We ran r²SCAN on a substitutional As impurity at the Se site in PdSe2 (Pa-3, no. 205) (12.5% As) and found that its density of states within about 0.4 eV of the Fermi level is 0.516 states/eV per atom.

We ran GGA-PBEsol on a substitutional In impurity at the Au site in SrAuSi3 (I4mm, no. 107) (1 in 5) and found that its density of states within about 0.4 eV of the Fermi level is 0.259 states/eV per atom.